DFT results

[SevenNet-l3i5 (machine-learned potential)] barium monoferrite (BaFe2S4) (space group I4/m, #87) (remark: without LO-TO splitting): highest optical phonon frequency at Γ = 426 cm^-1
[DFT (LDA)] ZrGeS3Te (space group P3m1, #156), on the lattice of ZrSnS3Te: density of states N(E) averaged over approximately EF ± 0.2 eV = 0.206 states/eV per atom
[DFT-PBEsol] In3P2As (space group P-4m2): frequency of the lowest Γ-point optical mode (negative values denote imaginary frequencies) = 41.07 cm^-1, average lattice thermal conductivity at 300 K = 26.38 W/mK, κph(300 K) perpendicular to the c axis = 28.65 W/mK, κL along the c axis at 300 K = 21.86 W/mK, isotopically pure lattice thermal conductivity κ_pure at 300 K, averaged over x, y and z = 26.46 W/mK
[hybrid DFT (HSE06)] carbon dioxide (CO2) (space group C2, #5): computed Eg = 9.97 eV
[PBEsol+DMFT] niobium monoxide (NbO) (space group Pm-3m, #221), +1% uniaxial strain along [111], other dimensions held: highest long-lived on-site d-electron moment in the paramagnetic (PM) phase = 0.114 μB, largest instantaneous d-shell moment m_inst = 1.583 μB, quasiparticle mass enhancement = 1.132
[PET-MAD-S 1.6 (machine-learned potential)] Pd2GeSi (space group P4mm, #99): bulk modulus B = 127 GPa
[DFT-PBEsol] Mg2SeTe (space group R-3m, #166): me* = 0.24 m_0
[rVV10] Ag3Ga3S3Te2Se (space group P31m, #157), on the lattice of In3Ga3S3Te2Se: frequency of the lowest Γ-point optical mode (negative values denote imaginary frequencies) = -47.96 cm^-1
[DFT (LDA)] CuAlSeTe (space group I2_12_12_1, #24): volume per atom = 23.6 Å³/atom
[mBEEF] Ga3AlAsP3 (space group Pmm2, #25): volume per atom = 20.9 Å³/atom
[DFT (r2SCAN)] Cu2MgGeTe4 (space group I-42m): frequency of the lowest Γ-point optical mode (negative values denote imaginary frequencies) = 49.77 cm^-1, average lattice thermal conductivity at 300 K = 6.543 W/mK, κph(300 K) perpendicular to the c axis = 6.910 W/mK, κL along the c axis at 300 K = 5.808 W/mK, isotopically pure lattice thermal conductivity κ_pure at 300 K, averaged over x, y and z = 6.681 W/mK
[PBE0] Ag3ZrF7 (space group Cm, #8): computed minimum direct energy gap = 4.273 eV